Calculated properties

LaGe<sub>2</sub>BiO<sub>6</sub> (R-3m) / PET-OMat-S (machine-learned potential) / cell volume per atom: 18.9 Å³/atom
FeCo<sub>3</sub>Ni<sub>2</sub> (Amm2) / DFT (r2SCAN) / cell volume per atom: 10.9 Å³/atom
LiHTe (Pmc21) / DFT-PBEsol (remark: without LO-TO splitting) / top zone-centre optical mode: 2033 cm^-1
In5Ga2P5As2 (Imm2) / SevenNet-0+D3(BJ) (machine-learned potential) / G<sub>VRH</sub>: 24.49 GPa / E<sub>Hill</sub>: 65.23 GPa / Poisson's ratio (Voigt–Reuss–Hill average): 0.332 / Vickers hardness H<sub>V</sub> from an empirical formula: 3.698 GPa / aggregate compressional wave velocity V<sub>P</sub>: 4.451 km/s / transverse sound velocity v<sub>t</sub> of the polycrystalline aggregate: 2.234 km/s
YScTl<sub>2</sub>Se<sub>4</sub> (P2/m) / hybrid DFT (HSE06) / computed energy band gap: 1.29 eV
FeCoPtAu<sub>5</sub> (Pmm2) / DFT-PBEsol / theoretical density: 17.42 g/cm3 / average distance from each atom to its closest neighbor: 2.689 Å / a-axis length: 3.865 Å / unit cell dimension b: 4.040 Å / c-axis length: 7.903 Å / ⟨d<sub>NN</sub>⟩ (Au site, 12-fold coordination): 2.807 Å
VMoNi<sub>8</sub> (Pmmm) / DFT-PBEsol / cell volume per atom: 11.0 Å³/atom
RbCuMgS<sub>2</sub> (Cmme) / DFT-PBEsol (remark: doubtful) / CBM effective mass: 0.39 m_e